crystal, symmetry, case, theory, result
Al2 Au2 Ga1 Ni1 Ti3, No. 38, at the lattice parameters of Ti₃Rh₂NiGaAl₂, BLYP, calculated band gap 0.00 eV
ordered Mg₀.₄Hg₀.₂Zn₀.₄Se, No. 119, P = 1.5 GPa, DFT-LDA, volume 23.7 Å³/atom
SiC, Cmmm, -, DFT-LDA, lowest optical phonon at the zone centre (negative if imaginary) 237.4 cm⁻¹
Au2 Mg1 Sc1, No. 194, -, GGA-PBEsol, density of states within about 0.2 eV of the Fermi level 0.651 states/eV per atom; shear modulus (Hill average) 37.25 GPa; Young's modulus (Hill average) 100.1 GPa; elastic constant C11 163.6 GPa; elastic constant C12 74.58 GPa; elastic constant C13 69.05 GPa